compound	space group	system	method	remark	result
AgBP2S6	-	sheet, +0.75% biaxial strain in its plane	PBEsol	-	electron effective mass m* 0.66 mₑ
trigonal Mg6S5Te	#156	-	PBEsol	without LO-TO splitting	maximum zone-center phonon frequency (no LO-TO splitting) 401 cm⁻¹